KSr<sub>2</sub>O<sub>6</sub>I (space group R-3, rhombohedral), +0.75% biaxial strain in the (11-20) plane by PBEsol -> volume per atom 15.5 Å³ per atom
ordered In<sub>0.25</sub>Al<sub>0.75</sub>N (space group Pm, monoclinic) by PET-OMAD-S (machine-learned potential) -> Debye temperature from elastic constants 666.4 K
iron indium germanide (Fe<sub>2</sub>InGe) (space group Fm-3m, cubic) by PBEsol+SOC (remark: not the ground state) -> magnetic moment per atom 0.76 μB/atom
bismuth tungsten oxide (Bi<sub>6</sub>WO<sub>12</sub>) (space group R-3, rhombohedral), +1.5% shear strain between [1-100] and [11-20] by r2SCAN (remark: without LO-TO splitting) -> ω<sub>max</sub>(Γ) 814 cm⁻¹
La2Lu2PSbBi2 (space group P2/m) by PET-OMAD-S (machine-learned potential) -> Debye temperature from elastic constants 146.5 K
Hf2Si (space group I4/mcm), -1.2% biaxial strain in the (001) plane by r2SCAN -> lowest zone-center optical phonon frequency (negative if imaginary) 110.4 cm⁻¹
Mg-Y-Au-Cu compound MgYAuCu (space group F-43m, cubic) by HSE06 -> average DOS within approximately ±0.2 eV of the Fermi level 0.570 states/eV per atom, Fermi velocity averaged over the Fermi surface 6.469 10⁵ m/s
HfV3C4 (space group Pmm2) by optB86b-vdW -> average DOS within approximately ±0.2 eV of the Fermi level 0.569 states/eV per atom
GaAlB2N4 (space group Amm2), +0.8% biaxial strain in the (001) plane by r2SCAN -> distance from Al to its farthest first-shell neighbor 1.851 Å, perpendicular strain ε<sub>⊥</sub> along the (001) normal -0.537 %
Li<sub>6</sub>Br<sub>2</sub>I<sub>3</sub>Cl (space group P1, triclinic) by GW (G0W0@PBEsol) -> computed electronic band gap 6.20 eV
BaTiAs2 (space group P63/mmc), +2.4% biaxial strain in the (0001) plane by HSE06 (remark: doubtful) -> energy relative to the unstrained structure 9.157 meV/atom
HgZn<sub>3</sub>S<sub>2</sub>Se<sub>2</sub> (space group Cmm2, orthorhombic) by PBEsol -> volume per atom 22.2 Å³ per atom
Cs<sub>2</sub>RbTlPd<sub>2</sub>S<sub>4</sub> (space group Cm, monoclinic) by HSEsol -> computed electronic band gap 2.22 eV
InGa<sub>2</sub>BN<sub>4</sub> (space group R3m, rhombohedral) by GW (G0W0@r2SCAN) -> computed electronic band gap 2.05 eV
MgHg<sub>3</sub>SeTe<sub>3</sub> (space group R3m, rhombohedral) by optB88-vdW (remark: doubtful: it includes the strain energy of another functional's geometry) -> E<sub>f</sub> -0.30 eV/atom
ordered SrBr<sub>0.25</sub>Cl<sub>1.75</sub> (space group Pm, monoclinic) by LDA -> E<sub>f</sub> -2.84 eV/atom